First-principles data

According to DFT-LDA, zinc telluride (ZnTe) (R3m) has a Debye temperature from elastic constants of 235.4 K. When ZnTe (zincblende, F-43m) is measured, the Debye temperature is 223 K (from elastic constants, low-temperature limit). At the DFT-LDA level, lead magnesium iridium oxide (Pb₂MgIrO₆) (Fm3̄m) shows a density of states within about 0.2 eV of the Fermi energy of 0.518 states/eV per atom.